Al₂Ag₂STe₃ in P1, no. 1, 42% unlike-species pairs, P1 ordering by SevenNet-0 (machine-learned potential) -> average volume per atom 28.9 Å³/atom
Ir₃Si₂ in P3̄m1, no. 164 by DFT-r2SCAN -> density of states within about 0.2 eV of the Fermi energy 0.194 states/eV per atom
Sn₂CdTe₃ in I4/mmm, no. 139 by DFT-PBEsol -> density of states within about 0.2 eV of the Fermi energy 0.201 states/eV per atom
W₃VSe₇Te in P3m1, no. 156 by PBEsol+SOC -> calculated energy gap 0.00 eV
Pt₆IrFe in I4/mmm, no. 139, under biaxial strain of +2% in the (001) plane by DFT-PBEsol -> lattice parameter a 3.938 Å, c-axis lattice parameter 15.25 Å, density 19.92 g/cm3, mean nearest-neighbour (NN) spacing 2.704 Å, shortest Ir–neighbor distance in the first coordination shell 2.678 Å, longest Ir–neighbour distance in the first coordination sphere 2.784 Å
Nb₂SrBaO₆ in Fm3̄m, no. 225 by MACE-MPA-0 (machine-learned potential) -> G_VRH 72.61 GPa, Hill-averaged Young's modulus 189.6 GPa, isotropic Poisson ratio (VRH) 0.306, longitudinal wave velocity of the polycrystalline aggregate 6.554 km/s, polycrystalline shear wave velocity 3.468 km/s, Debye temperature from elastic constants 479.6 K
MgCd₃S₂Te₂ in Pmm2, no. 25 by PET-OMat-S+D3(BJ) (machine-learned potential) -> average volume per atom 29.0 Å³/atom
CsRuO3 in R-3m by DFT-r2SCAN -> density of states within about 0.2 eV of the Fermi energy 0.475 states/eV per atom
Cs2FeBrF6 in I4/mmm, spins alternating (101) planes by DFT-PBEsol -> net spin moment 0.00 μ_B/atom
Zn3STe2 in P3m1, -0.5% uniaxial strain along [1-100] by DFT-HSE06 -> lattice parameter a 4.163 Å, c-axis lattice parameter 20.57 Å, density 5.182 g/cm3, mean nearest-neighbour (NN) spacing 2.498 Å, shortest S–neighbor distance in the first coordination shell 2.346 Å, longest S–neighbour distance in the first coordination sphere 2.493 Å
GaCdZnLiSe₄ in I4̄, no. 82, under biaxial strain of +1.5% in the (110) plane by DFT-PBEsol -> average volume per atom 24.5 Å³/atom
C₄H₄GaI₃N₂ in P1̄, no. 2, under biaxial strain of -2.4% in the (010) plane by HSE06+D3(BJ) -> calculated E_g (direct) 3.277 eV
KLiAgAs in R3m by MACE-MPA-0 (machine-learned potential) -> bulk modulus K 24 GPa
MoSr₃S₆ in C2/m, no. 12 by vdW-DF3-opt2 -> calculated energy gap 0.00 eV
CS2 in P42/mnm, at 2 GPa by DFT (LDA) -> calculated energy gap 1.76 eV
Cu₂Ag₂EuSrGe₄ in C222, no. 21 by DFT-PBEsol -> net spin moment 0.67 μ_B/atom